Simulation summary

rVV10 run on rhombohedral ScBiSe3 in No. 160 finished: C13 = 19.96 GPa, C33 = 52.20 GPa, C44 = 16.01 GPa, Poisson's ratio νH in the Hill approximation = 0.267
GGA-PBEsol run on rhombohedral ordered Ga0.8Al0.2P0.6As0.4 in No. 160 finished: C13 = 38.19 GPa, C33 = 160.4 GPa, C44 = 41.79 GPa, Poisson's ratio νH in the Hill approximation = 0.249, empirical-model Hv = 7.180 GPa, polycrystalline longitudinal elastic wave velocity vl = 5.749 km s⁻¹
GGA-PBEsol run on rhombohedral La6MoO12 in No. 148 finished: C13 = 87.75 GPa, C33 = 214.1 GPa, C44 = 53.95 GPa, Poisson's ratio νH in the Hill approximation = 0.321
GGA-PBEsol run on TiAg2 in P6/mmm finished: C13 = 55.22 GPa, C33 = 283.3 GPa, C44 = 21.95 GPa, Poisson's ratio νH in the Hill approximation = 0.352, polycrystalline longitudinal elastic wave velocity vl = 4.611 km s⁻¹, shear sound speed (polycrystalline) = 2.205 km s⁻¹
HSE12 run on rhombohedral CaIn2As2O7 in No. 155 finished: C13 = 29.90 GPa, C33 = 60.44 GPa, C44 = 7.82 GPa, Poisson's ratio νH in the Hill approximation = 0.386
GGA-PBEsol run on tetragonal MnPd3Al4 in No. 123 finished: C13 = 141.6 GPa, C33 = 193.6 GPa, C44 = 99.28 GPa, maximum atom-resolved spin moment = 1.445 Bohr magnetons, Poisson's ratio νH in the Hill approximation = 0.328, polycrystalline longitudinal elastic wave velocity vl = 5.842 km s⁻¹
GGA-PBEsol run on Sr2MnRh4Sb3 in P-4m2 (remark: not the ground state) finished: C13 = 98.44 GPa, C33 = 160.9 GPa, C44 = 44.72 GPa, maximum atom-resolved spin moment = 3.788 Bohr magnetons, Poisson's ratio νH in the Hill approximation = 0.350
GGA-PBEsol run on tetragonal NaAcPb2S4 in No. 139 finished: C13 = 18.05 GPa, C33 = 105.2 GPa, C44 = 15.48 GPa, Poisson's ratio νH in the Hill approximation = 0.283, polycrystalline longitudinal elastic wave velocity vl = 3.790 km s⁻¹, shear sound speed (polycrystalline) = 2.085 km s⁻¹
GGA-PBEsol run on trigonal Al2BP2As in No. 156 finished: C13 = 50.30 GPa, C33 = 217.6 GPa, C44 = 45.69 GPa, Poisson's ratio νH in the Hill approximation = 0.257, empirical-model Hv = 8.248 GPa, polycrystalline longitudinal elastic wave velocity vl = 7.382 km s⁻¹
GGA-PBEsol run on tetragonal barium indium oxide in No. 123 finished: C13 = 59.08 GPa, C33 = 128.9 GPa, C44 = 36.92 GPa, Poisson's ratio νH in the Hill approximation = 0.375
SG4 run on tetragonal ZrRhAg2 in No. 139 finished: C13 = 110.9 GPa, C33 = 218.6 GPa, C44 = 80.50 GPa, Poisson's ratio νH in the Hill approximation = 0.336, polycrystalline longitudinal elastic wave velocity vl = 4.841 km s⁻¹, shear sound speed (polycrystalline) = 2.407 km s⁻¹
GGA-PBEsol run on CsZnAs in P-6m2 finished: C13 = 8.43 GPa, C33 = 52.70 GPa, C44 = 13.64 GPa, Poisson's ratio νH in the Hill approximation = 0.232, polycrystalline longitudinal elastic wave velocity vl = 3.493 km s⁻¹, shear sound speed (polycrystalline) = 2.062 km s⁻¹
GGA-PBEsol run on tetragonal Co2CuAl2 in No. 139 finished: C13 = 142.9 GPa, C33 = 177.6 GPa, C44 = 130.5 GPa, maximum atom-resolved spin moment = 1.231 Bohr magnetons, Poisson's ratio νH in the Hill approximation = 0.306, polycrystalline longitudinal elastic wave velocity vl = 6.187 km s⁻¹
rVV10 run on tetragonal Cu2MoSe4 in No. 121 finished: C13 = 14.56 GPa, C33 = 33.40 GPa, C44 = 11.30 GPa, Poisson's ratio νH in the Hill approximation = 0.254
r²SCAN run on hexagonal MnFeSi in No. 189 finished: C13 = 130.5 GPa, C33 = 188.3 GPa, C44 = 113.4 GPa, maximum atom-resolved spin moment = 3.231 Bohr magnetons, Poisson's ratio νH in the Hill approximation = 0.276, polycrystalline longitudinal elastic wave velocity vl = 6.609 km s⁻¹
GGA-PBEsol run on trigonal SrPtWO6 in No. 149 finished: C13 = 68.84 GPa, C33 = 100.4 GPa, C44 = 38.82 GPa, Poisson's ratio νH in the Hill approximation = 0.329, polycrystalline longitudinal elastic wave velocity vl = 4.526 km s⁻¹, shear sound speed (polycrystalline) = 2.284 km s⁻¹
rVV10 run on tetragonal YBiO2I2 in No. 99 finished: C13 = 17.03 GPa, C33 = 34.59 GPa, C44 = 12.73 GPa, Poisson's ratio νH in the Hill approximation = 0.255
GGA-PBEsol run on rhombohedral Ba3Sc4O9 in No. 166 finished: C13 = 61.37 GPa, C33 = 275.8 GPa, C44 = 45.61 GPa, Poisson's ratio νH in the Hill approximation = 0.280
GGA-PBEsol run on trigonal GaGeO3 in No. 162 finished: C13 = 69.24 GPa, C33 = 176.1 GPa, C44 = 37.47 GPa, Poisson's ratio νH in the Hill approximation = 0.303
GGA-PBEsol run on tetragonal MgTiCuIn in No. 99 finished: C13 = 63.55 GPa, C33 = 113.5 GPa, C44 = 54.29 GPa, Poisson's ratio νH in the Hill approximation = 0.280, polycrystalline longitudinal elastic wave velocity vl = 4.795 km s⁻¹, shear sound speed (polycrystalline) = 2.650 km s⁻¹
LDA run on rhombohedral CaCu2Si in No. 166 finished: C13 = 25.36 GPa, C33 = 109.6 GPa, C44 = 22.12 GPa, Poisson's ratio νH in the Hill approximation = 0.262, polycrystalline longitudinal elastic wave velocity vl = 5.394 km s⁻¹, shear sound speed (polycrystalline) = 3.065 km s⁻¹
GGA-PBEsol run on rhombohedral KSrBr3 in No. 148 finished: C13 = 11.51 GPa, C33 = 16.33 GPa, C44 = 5.40 GPa, Poisson's ratio νH in the Hill approximation = 0.362
GGA-PBEsol run on hexagonal CrIr3 in No. 194 finished: C13 = 196.2 GPa, C33 = 679.6 GPa, C44 = 174.3 GPa, maximum atom-resolved spin moment = 0.546 Bohr magnetons, Poisson's ratio νH in the Hill approximation = 0.257, polycrystalline longitudinal elastic wave velocity vl = 5.660 km s⁻¹
GGA-PBEsol run on Ga2GeSe in I-42d finished: C13 = 41.57 GPa, C33 = 88.98 GPa, C44 = 40.67 GPa, Poisson's ratio νH in the Hill approximation = 0.264, polycrystalline longitudinal elastic wave velocity vl = 4.424 km s⁻¹, shear sound speed (polycrystalline) = 2.506 km s⁻¹